crystal	symmetry	case	theory	remark	result
CdAg6Cl8	Fm-3m	-	GFN1-xTB (tight binding)	-	wavenumber of the lowest-lying optical phonon at the Brillouin zone centre (negative if imaginary) 21.42 1/cm
HgTe	F-43m	-1.6% uniaxial strain along [110]	DFT-PBE	-	wavenumber of the lowest-lying optical phonon at the Brillouin zone centre (negative if imaginary) 97.05 1/cm
alpha-Si3N4	P31c, trigonal	-	DFT-PBEsol	-	wavenumber of the lowest-lying optical phonon at the Brillouin zone centre (negative if imaginary) 190.9 1/cm
PtCuSn2	P-3m1	-	WC	-	wavenumber of the lowest-lying optical phonon at the Brillouin zone centre (negative if imaginary) 100.5 1/cm
Ni6FeMn	P4/mmm, tetragonal	-	DFT-PBEsol	-	wavenumber of the lowest-lying optical phonon at the Brillouin zone centre (negative if imaginary) 163.5 1/cm
Ga6P3As2Sb	P3m1, trigonal	-	GFN1-xTB (tight binding)	-	wavenumber of the lowest-lying optical phonon at the Brillouin zone centre (negative if imaginary) 26.69 1/cm
ZnMg2O3	P-3m1, trigonal	biaxially strained by +2% in the (0001) plane	revPBE+U+D4	-	wavenumber of the lowest-lying optical phonon at the Brillouin zone centre (negative if imaginary) 110.5 1/cm; relative permittivity ε_r (electronic contribution, averaged over directions) 3.444; isotropically averaged refractive index n(λ → ∞) 1.856; signed birefringence (n_ε − n_ω) 0.011
SnGeO4	Cmmm, orthorhombic	[010], [001] shear strain component = +2.25%	SevenNet-0 (machine-learned potential)	-	wavenumber of the lowest-lying optical phonon at the Brillouin zone centre (negative if imaginary) 131.6 1/cm
Pb4Pt	Ccce, orthorhombic	-	PET-MAD-S 1.6 (machine-learned potential)	-	wavenumber of the lowest-lying optical phonon at the Brillouin zone centre (negative if imaginary) 28.53 1/cm
AlGa2P2N	P3m1, trigonal	-	MACE-MPA-0 (machine-learned potential)	-	wavenumber of the lowest-lying optical phonon at the Brillouin zone centre (negative if imaginary) 80.31 1/cm
CdTe	-	biaxially strained by +1.5% in the (001) plane	DFT-PBEsol	-	wavenumber of the lowest-lying optical phonon at the Brillouin zone centre (negative if imaginary) 138.4 1/cm
Ti2PbBaO6	Fm-3m, cubic	-	PET-OMAD-S+D3(BJ) (machine-learned potential)	-	wavenumber of the lowest-lying optical phonon at the Brillouin zone centre (negative if imaginary) -125.6 1/cm
SnGe2	Pnnm, orthorhombic	-	PET-OMAD-S (machine-learned potential)	doubtful: it relaxed to a cell whose proportions differ from the given one's by over 8%	wavenumber of the lowest-lying optical phonon at the Brillouin zone centre (negative if imaginary) -28.59 1/cm
HgZn2SeTe2	P3m1	+4.5% biaxial strain in the (10-10) plane, other dimensions held	DFT-PBEsol	-	wavenumber of the lowest-lying optical phonon at the Brillouin zone centre (negative if imaginary) 30.09 1/cm
AgO	P42/mmc, tetragonal	biaxially strained by -0.8% in the (001) plane	DFT (r2SCAN)	-	wavenumber of the lowest-lying optical phonon at the Brillouin zone centre (negative if imaginary) 114.3 1/cm
SnTiPb2O6	P4/mmm, tetragonal	-	SevenNet-0 (machine-learned potential)	-	wavenumber of the lowest-lying optical phonon at the Brillouin zone centre (negative if imaginary) -230.1 1/cm